crystal; functional; result
Ge hopping along Si¹⁺-O-Si³⁺ at a Si(110)/SiO2 interface, model D (across 25: Si-O-Si 152°); PET-MAD (a learned potential); "E_form vs. the atom in crystalline Si 2.92 eV; E_m 1.54 eV"
As hopping along Si²⁺-O-Sn(for Si⁴⁺) at a Si(110)/SiO2 interface, model A (across 32: Si-O-Si 157°) at +0.7% strain; PET-MAD (a learned potential); "E_form vs. the atom in crystalline Si 5.04 eV; final-state energy relative to the initial state of the hop -2.38 eV"